{"compound": "gallium arsenide", "space_group": "F-43m, cubic", "system": "Fe on Ga's site at the Ga core of the 30° Shockley partial, Burgers vector 1/6⟨112⟩, line along ⟨110⟩, glide plane (111), core structure: glide set, with its core atoms paired along the line, one defect per 16.0 Å of line", "method": "DFT-r2SCAN", "remark": "this method missed its lab check in Si", "Eb to the dislocation (q = 0, Eb > 0 attractive) [eV]": 0.17}
{"compound": "silicon", "space_group": "Fd-3m, cubic", "system": "interstitial O at the 30° Shockley partial, Burgers vector 1/6⟨112⟩, line along ⟨110⟩, glide plane (111), core structure: glide set, with its core atoms paired along the line, one defect per 15.4 Å of line", "method": "DFT-r2SCAN", "remark": "this method missed its lab check; may be wrong, to judge by measurements", "Eb to the dislocation (q = 0, Eb > 0 attractive) [eV]": 0.92}
{"compound": "copper", "space_group": "Fm-3m, cubic", "system": "W on Cu's site at the 1/2⟨110⟩ edge dislocation, slip vector 1/2⟨110⟩ on (111), line sense along ⟨112⟩, one defect per 8.7 Å of dislocation length", "method": "r2SCAN on PBEsol geometries", "remark": "this method missed its lab check", "segregation energy to the dislocation, sign chosen so that positive means attraction [eV]": 0.18}
{"compound": "molybdenum", "space_group": "Im-3m, cubic", "system": "In on Mo's site at the 1/2⟨111⟩ 71° mixed dislocation, slip vector 1/2⟨111⟩ on (110), line sense along ⟨111⟩, one defect per 8.1 Å of dislocation length", "method": "DFT-PBEsol", "remark": "the same calculation in r2SCAN missed its lab check in other metals", "segregation energy to the dislocation, sign chosen so that positive means attraction [eV]": 0.87}
{"compound": "iridium", "space_group": "Fm-3m, cubic", "system": "Cr on Ir's site at the 1/2⟨110⟩ edge dislocation, slip vector 1/2⟨110⟩ on (111), line sense along ⟨112⟩, one defect per 9.4 Å of dislocation length", "method": "RPBE on PBEsol geometries", "remark": "the same calculation in r2SCAN missed its lab check in other metals", "segregation energy to the dislocation, sign chosen so that positive means attraction [eV]": 0.24}
{"compound": "nickel", "space_group": "Fm-3m, cubic", "system": "Os on Ni's site at the 1/2⟨110⟩ edge dislocation, slip vector 1/2⟨110⟩ on (111), line sense along ⟨112⟩, one defect per 8.7 Å of dislocation length", "method": "r2SCAN on RPBE geometries", "remark": "this method missed its lab check", "segregation energy to the dislocation, sign chosen so that positive means attraction [eV]": 0.20}
{"compound": "silicon carbide", "space_group": "P6₃mc, hexagonal", "system": "interstitial Ni at the C core of the basal 90° Shockley partial, 4H polytype, Burgers vector 1/3⟨1-100⟩, line along ⟨11-20⟩, glide plane (0001), core structure: glide set, with the double-period reconstruction, one defect per 12.3 Å of line", "method": "HSE06 on r2SCAN geometries", "remark": "the same calculation in r2SCAN missed its lab check in Si", "Eb to the dislocation (q = 0, Eb > 0 attractive) [eV]": 2.34, "Eb to the dislocation (q = +1, Eb > 0 attractive) [eV]": 2.65}
{"compound": "gallium nitride", "space_group": "P6₃mc, hexagonal", "system": "Ni on Ga's site at the threading edge (a-type) dislocation, Burgers vector 1/3⟨11-20⟩, line along [0001], glide plane (1-100), core structure: 5/7 ring, one defect per 10.4 Å of line", "method": "dielectric-dependent r2SCAN hybrid on r2SCAN geometries", "remark": "the same calculation in r2SCAN missed its lab check in Si", "E_bind to the dislocation, positive when bound, EF at 51% of Eg from the valence band maximum, q_core = +1 and q_bulk = 0 [eV]": 1.85}
{"compound": "germanium", "space_group": "Fd-3m, cubic", "system": "Cu on Ge's site at the 30° Shockley partial, Burgers vector 1/6⟨112⟩, line along ⟨110⟩, glide plane (111), core structure: glide set, with its core atoms paired along the line, one defect per 16.1 Å of line", "method": "dielectric-dependent r2SCAN hybrid on r2SCAN geometries", "remark": "the same calculation in r2SCAN missed its lab check in Si; an electronic state is unsure", "dislocation binding energy with the Fermi level at the middle of the band gap, positive if attractive, defect charge -2 in the bulk and -1 at the dislocation core [eV]": 1.10}
{"compound": "rhodium metal", "space_group": "Fm-3m, cubic", "system": "Zr on Rh's site at the 1/2⟨110⟩ edge dislocation, slip vector 1/2⟨110⟩ on (111), line sense along ⟨112⟩, one defect per 9.3 Å of dislocation length", "method": "r2SCAN on PBEsol geometries", "remark": "this method missed its lab check in other metals", "segregation energy to the dislocation, sign chosen so that positive means attraction [eV]": 0.75}
{"compound": "tantalum", "space_group": "Im-3m, cubic", "system": "Si on Ta's site at the 1/2⟨111⟩ screw dislocation, b = 1/2⟨111⟩, line direction ⟨111⟩, defect spacing of 8.5 Å along the line", "method": "RPBE on PBEsol geometries", "remark": "the same calculation in r2SCAN missed its lab check", "segregation energy to the dislocation, sign chosen so that positive means attraction [eV]": 0.51}
{"compound": "Ru", "space_group": "P63/mmc", "system": "Zn on Ru's site at the prismatic ⟨a⟩ edge dislocation, Burgers vector 1/3⟨11-20⟩, line along [0001], glide plane (1-100), one defect per 8.5 Å of line", "method": "r2SCAN on PBEsol geometries", "remark": "this method missed its lab check in other metals", "segregation energy to the dislocation, sign chosen so that positive means attraction [eV]": 1.11}
{"compound": "tungsten", "space_group": "Im-3m, cubic", "system": "Ge on W's site at the 1/2⟨111⟩ edge dislocation, slip vector 1/2⟨111⟩ on (110), line sense along ⟨112⟩, one defect per 7.7 Å of dislocation length", "method": "r2SCAN on PBEsol geometries", "remark": "this method missed its lab check", "segregation energy to the dislocation, sign chosen so that positive means attraction [eV]": 1.39}
{"compound": "aluminum", "space_group": "Fm-3m, cubic", "system": "Mn on Al's site at the 1/2⟨110⟩ edge dislocation, slip vector 1/2⟨110⟩ on (111), line sense along ⟨112⟩, one defect per 9.8 Å of dislocation length", "method": "r2SCAN on PBEsol geometries", "remark": "this method missed its lab check", "segregation energy to the dislocation, sign chosen so that positive means attraction [eV]": 0.01}